{"compound": "Hf5Cd2Sn3B6", "space_group": "P3m1", "method": "r2SCAN", "density [g/cm³]": 10.13, "energy above competing phases [meV/atom]": 48, "cohesive energy [eV/atom]": 5.71, "states at Fermi level [per eV per atom]": 0.21}
{"compound": "LuCuGe", "space_group": "Pnma", "method": "PBEsol", "volume [Å³/atom]": 17}
{"compound": "beryllium-doped InAs containing 47 mol% GaAs, with a dopant concentration of 10^19.2 cm⁻³, after growth in 10^−1 bar of hydrogen at 500 °C and anion share 0.8 followed by annealing at 400 °C", "method": "VASP (PBEsol with hybrid band edges)", "log10 of the holes per cm³": 19.19, "acceptor level [eV]": 0.0173, "log10 of the compensating charge per cm³": 17.13, "log10 of the solubility per cm³": 18.67, "supersaturation [eV]": 0.164}
{"compound": "H/SH-functionalized Ge(111) (H:SH = 2:1, ε = −1.5%)", "method": "PBEsol", "grafting energy [eV per site]": -0.116}
{"compound": "Pt₂In₃", "space_group": "P3̄m1", "system": "(101̄0)-oriented surface", "method": "r2SCAN+rVV10", "surface energy [J/m2]": 1.3}
{"compound": "La₂Pt₂InSnGe₂", "space_group": "Immm", "method": "r2SCAN", "net magnetic moment [μB/atom]": 0.0}
{"compound": "rutile MgF₂", "method": "r2SCAN", "bulk modulus [GPa]": 105, "experiment": "bulk modulus = 99.57 GPa (rutile, polycrystal, 298 K, isothermal, ultrasonic pulse)"}
{"compound": "NiBe4Al", "space_group": "P63mc", "method": "r2SCAN", "volume [Å³/atom]": 9}